We ran DFT-PBEsol on the (100) surface plane of ordered Hf0.25Ti0.75 [#44] (4.5 Å thin film) and found that its work function Φ is 3.40 eV.

When a nanosheet of MoReS4 [#8] (1L) is calculated with r2SCAN+rVV10, the work function Φ is 4.65 eV.

When the (100) surface plane of BaSrRuO4 [#107] (9.7 Å thin film) is calculated with DFT-PBEsol, the work function Φ is 3.04 eV.

We ran DFT-PBE on the (010) surface plane of Hf4ZrC2N3 [#44] (4.6 Å thin film) and found that its work function Φ is 2.74 eV.

We ran DFT-PBE on the (010) surface plane of Mo3Al [#71] (6.6 Å thin film) and found that its work function Φ is 4.76 eV.

We ran DFT-HSE06 on a nanosheet of MoTeSe (remark: doubtful: this k-mesh is coarse for a metal) and found that its work function Φ is 4.66 eV.

We ran DFT-PBE on the (110) surface plane of LiMg2Pt [#225] (4.5 Å thin film) and found that its work function Φ is 3.53 eV.

Measurements on NiSi (Pnma) find a work function of 4.84 eV. We ran DFT-r2SCAN on the (001) surface of B20 NiSi [P213] (8.9 Å film) and found that its work function Φ is 4.80 eV.

When a nanosheet of Mn2FeO6 [#64] (1L) is calculated with DFT (LDA) (remark: not the ground state), the work function Φ is 7.54 eV.

We ran r2SCAN+rVV10 on the (11-20) surface of Ni3Cu3Al2 [R-3m] (10.2 Å film) and found that its work function Φ is 4.93 eV.

We ran DFT-PBE on a nanosheet of Fe2PCl [#99] (1L) (remark: doubtful) and found that its work function Φ is 4.26 eV.

When the (11-20) surface plane of TlAuP2 [#160] (6.1 Å thin film) is calculated with DFT-PBEsol, the work function Φ is 4.73 eV.

When a (10-10)-oriented slab of CrTe (approximately 10 Å thick, with S on the outermost Te sites) is calculated with r2SCAN+rVV10, the work function Φ is 4.65 eV.

We ran DFT-PBEsol on the (10-10) surface plane of Pt2Al3 [#164] (7.3 Å thin film) and found that its work function Φ is 4.76 eV.

As measured, Cu (Fm-3m) has a work function of 4.47 eV (mean of literature values). When the (0001) surface plane of dhcp Cu (4.1 Å thin film) is calculated with PW91, the work function Φ is 4.78 eV.

We ran DFT (LDA) on the (110) surface plane of gupeiite (Fe3Si) (7.8 Å thin film) and found that its work function Φ is 5.13 eV.